With PBE0-D3(BJ), we obtain for gaseous MoO2Cl2(NHMe2) a Mo-O bond length (central atom to ligand) of 1.674 Å, a shortest Mo-Cl distance, centre to ligand of 2.283 Å, a r_max(Mo–Cl), central atom to ligand of 2.345 Å, a Mo-N bond length (central atom to ligand) of 2.310 Å, a q_IAO of the central Mo of 1.59 e and a Bader charge of the central Mo atom of 2.52 e.

Calculations on the product complex of the gas-phase oxygen transfer MoO2I2 + CO → MoOI2 + CO2 (in the singlet electronic state) with ωB97X-D3(BJ) (remark: spin-contaminated) yield a molybdenum–oxygen distance for the bond that the reaction cleaves of 2.36 Å, a Mayer bond index of the Mo-O bond that the reaction cleaves of 0.15, a r_C–O (bond formed during the reaction) of 1.18 Å and a Mayer bond order of the C–O bond formed in the reaction of 1.77.

Calculations on the reactant-side complex (MoCl5 + HOSiH2OSiH2OH → Mo(OSiH2OSiH2OH)Cl4 + HCl, gas phase) (doublet; path: proton relay through the neighboring OH; second reactant: a molecular model of a pair of neighbouring silanols; surface modeled: silica) with ωB97X-D3(BJ) yield a r_Mo–O (bond formed during the reaction) of 2.21 Å, a Mayer bond order of the Mo–O bond formed in the reaction of 0.33, a r_H–Cl (bond formed during the reaction) of 3.40 Å, a Mayer bond order of the H–Cl bond formed in the reaction of 0.00, a r_H–O (bond formed during the reaction) of 1.79 Å and a Mayer bond order of the H–O bond formed in the reaction of 0.07.

Calculations on an intermediate of the gas-phase reaction MoOCl4 + Si(OSiH3)3 → MoCl4 + Si(O)(OSiH3)3 (doublet, with both the old and the new bonds; second reactant: a molecular model of an E′ centre, which is a threefold Si with an unpaired electron; surface modeled: silica) with ωB97X-D3(BJ) yield a molybdenum–oxygen distance for the bond that the reaction cleaves of 1.76 Å, a Mayer bond index of the Mo-O bond that the reaction cleaves of 1.16, a r_Si–O (bond formed during the reaction) of 1.70 Å and a Mayer bond order of the Si–O bond formed in the reaction of 0.88.

Calculations on gaseous Mo(OH)3⁻ (triplet, anion of: trihydroxomolybdenum) with ωB97X-D3(BJ) yield a distance from central Mo to ligand O of 1.934 Å and an O-Mo-O bond angle of 120 °.

Calculations on gaseous MoOClBr⁻ (doublet, anion of: bromochlorooxomolybdenum) with ωB97X-D3(BJ) yield a Mo-O internuclear distance of 1.657 Å, a Mo-Cl internuclear distance of 2.341 Å, a Mo-Br internuclear distance of 2.484 Å, a Br–Mo–Cl interatomic angle of 123 °, a Br–Mo–O interatomic angle of 118 ° and a Cl–Mo–O interatomic angle of 120 °.

With ωB97X-D3(BJ), we obtain for gaseous MoOBr2 (name: dibromooxomolybdenum) a Mo-O internuclear distance of 1.637 Å, a distance from central Mo to ligand Br of 2.408 Å, a Br-Mo-Br bond angle of 120 ° and a Br–Mo–O interatomic angle of 120 °.

With ωB97X-D3(BJ), we obtain for the gas-phase formation of Mo(OOH)Cl4 and HCl from MoCl5 and H2O2 by protonolysis a r_Mo–O (new bond in product 1) of 1.88 Å, a Mo-O Mayer BO (bond formed, product 1) of 1.32, a net atomic charge of Mo in the first product by Hirshfeld partitioning of 0.69 e, a H-Cl distance (new bond, second product) of 1.28 Å and a Mayer bond order of the second product's new hydrogen–chlorine bond of 0.99.

Calculations on gaseous MoO2EtCl⁺ (doublet, cation of: chloro(ethyl)dioxomolybdenum) with ωB97X-D3(BJ) yield a distance from central Mo to ligand O of 1.646 Å, a distance from central Mo to ligand C of 2.322 Å, a Mo-Cl internuclear distance of 2.209 Å, a C–Mo–Cl interatomic angle of 113 °, a narrowest C–Mo–O angle of 105 ° and a widest angle at molybdenum between Mo–C and Mo–O bonds of 106 °.

Calculations on gaseous Mo(acac)3 (acac: acetylacetonate) with PBE0-D3(BJ) yield a Mo-O bond length (central atom to ligand) of 2.068 Å, a q_IAO(Mo) of the central atom of 1.44 e and a Bader charge on the central Mo of 2.11 e.

Calculations on the transition state of the gas-phase silylation MoO2(acac)2 + Si2H6 → MoO2(SiH3)(acac) + SiH3OC(CH3)(CHC(CH3)(O)) (singlet path; acac: acetylacetonate) with ωB97X-D3(BJ) yield a Mo···O separation in the bond undergoing cleavage of 2.18 Å, a Mayer bond order (MBO) of the Mo–O bond being broken of 0.37, a silicon–silicon separation in the breaking bond of 2.37 Å, a Mayer bond order (MBO) of the Si–Si bond being broken of 0.88, a length of the developing molybdenum–silicon bond of 3.20 Å and a Mayer bond order between the bond-forming Mo and Si atoms of 0.24.

With ωB97X-D3(BJ), we obtain for the gas-phase reaction MoCl5 + Si(OOH)(OSiH3)3 → Mo(OOSi(OSiH3)3)Cl4 + HCl (second reactant: a molecular model of a hydroperoxide; surface modeled: silica) (remark: the new group bends back onto the metal, which a surface may not allow) a r_Mo–O (new bond in product 1) of 1.87 Å, a Mo-O Mayer BO (bond formed, product 1) of 1.00 and a net atomic charge of Mo in the first product by Hirshfeld partitioning of 0.70 e.